First-principles data

Hg3PbTe4 in Pm-3m
functional: PET-OMat-S (machine-learned potential)
remark: doubtful: the cell and its end members may not have kept one structure
alloy formation enthalpy from the Fm-3m parent compounds PbTe and HgTe: 34.83 meV/atom